Calculated properties

According to PBEsol on HSE06 geometries, Be on B's site next to a vacancy of B in h-BN [P63/mmc] (at the measured lattice, charge -1, spin 1/2, about C1 symmetry, nucleus: B with 3 N at 1.39 to 1.45 Å, 1.39 Å from the atom with the most spin) has an isotropic ¹¹B hyperfine coupling a of -8.84 MHz, an axial ¹¹B hyperfine coupling b (A∥ = a + 2b) of 6.19 MHz, a quadrupole coupling eQVzz/h of ¹¹B of 3.31 MHz and a net spin on the atom (in its Voronoi cell) of 0.010 electrons.